DFT results

[DD-RSH-CAM] Al3PAs2 (I-4m2), neutral Al vacancy (next to 4 As), 30-atom cell: calculated widest gap near the Fermi level = 0.983 eV, calculated gap between filled and empty levels = 0.667 eV, net spin moment of the cell = 3 μB, largest spin moment on one atom = 0.299 μB
[PBEsol] GeAsSe, Te substituting for As in a sheet, 1 in 12: work function = 4.10 eV
[PBEsol] BaRa2Al3Si3H3 (R3): mean electron mass = 0.24 electron masses
[r²SCAN+D3(BJ)] tetragonal CePdAl3(100) surface, 6.4 Å film: surface energy = 1.71 J/m²